Computed values

With DFT-r2SCAN, we obtain for a nanosheet of GeSb$_2$SeTe$_3$ (remark: doubtful) an ionization potential of 4.44 eV.
Calculations on ordered Hf$_{0.5}$Zr$_{0.5}$Si$_2$ in Pmma, no. 51 with DFT (LDA) yield a density of states within about 0.4 eV of the Fermi level of 0.253 states/eV per atom.
Calculations on a nanosheet of TaSnSe$_4$ in P2/m, no. 10 (4L) with PET-OMat-S (machine-learned potential) (remark: doubtful: it includes the strain energy of another functional's geometry) yield a cleavage energy of -0.09 J/m².
With DFT-PBEsol, we obtain for a nanosheet of MoW$_2$Se$_3$Te$_3$ (remark: doubtful) an ionization potential of 5.40 eV.
Calculations on a (001) film of CdO (about 7 Å thick, with Mg for the outermost Cd) with DFT-PBE yield a calculated band gap of 1.12 eV.
With DFT-PBEsol, we obtain for beta-Ga$_2$O$_3$ (100) (t$_{film}$ = 6.0 Å) an ionization potential of 7.10 eV.
Calculations on a neutral sulfur-on-tin antisite (SSn) (6-fold site) in Sn$_2$SO$_3$ in R$\bar{3}$m, no. 166 (relative to the pure elements, supercell of 24 atoms) with SevenNet-0 (machine-learned potential) yield a defect formation energy of 3.92 eV.
Calculations on the (100) surface of Ni2MnGa in I4/mmm (7.5 Å film) with DFT (LDA) yield a density of states within about 0.2 eV of the Fermi level of 0.721 states/eV per atom, a spin polarisation near the Fermi level of -8.64 % and a largest spin moment on one atom of 4.177 μB.
With DFT (LDA), we obtain for Ni$_3$Zn$_2$Ga (110) in P4/mmm, no. 123 (t$_{film}$ = 3.9 Å) (remark: doubtful: it includes the strain energy of another functional's geometry) a surface energy of 1.91 J/m².
Calculations on Th$_2$CeO$_6$ in Immm, no. 71 with DFT-r2SCAN yield a lattice constant a of 3.928 Å, a lattice constant b of 5.549 Å, a lattice constant c of 11.76 Å, a density of 9.069 g/cm³, a mean distance to the nearest neighbour of 2.385 Å and a shortest distance between two atoms of 2.375 Å.
Calculations on GeSi$_{11}$ in P$\bar{4}$m2, no. 115 with GFN1-xTB (tight binding) yield an elastic constant C13 of 61.13 GPa, an elastic constant C33 of 126.3 GPa and an elastic constant C44 of 56.45 GPa.
With rev-vdW-DF2, we obtain for monoclinic GeAs a volume of 23.4 Å³ per atom.